DFT results

Y3LuGaB3 (Cm) by r2SCAN meta-GGA (remark: doubtful: the cell and its end members may not have kept one structure) -> E_mix (ref. Y3LuB4 and Y3LuGa4, both Cm) 188.2 meV/atom